{"compound": "monoclinic HfO2", "space_group": "P21/c, no. 14", "system": "scandium replacing hafnium adjacent to copper in an interstitial position, charge +1, spin 1/2, about C1 symmetry, nucleus: Hf with 7 O at 2.04 to 2.27 Å, 3.76 Å from the atom with the most spin", "method": "DD-PBE0 on HSE06 geometries", "N↑ − N↓ in the atom's Voronoi cell [electrons]": 0.003}